DFT results

Ru(0001)-(2×2) with 0.25 ML of O in hcp sites, surface Ru atom (bonded to 9 Ru, and to Cl of the adsorbate; 1.2 Å below the adsorbate-free surface's top heavy atom; one of 3 alike) beside intact adsorbed Si2Cl6, coverage 0.99 per nm²; RPBE ΔSCF on r2SCAN+rVV10 geometries (remark: its lab check passed, but had no case like this; at best metastable, as a reacted form is lower); Ru 3d5/2 core-level binding energy relative to EF (calibrated against one experimental peak) 279.72 eV; EB(Ru 3d5/2) − EB(substrate Ru 3d5/2) -0.27 eV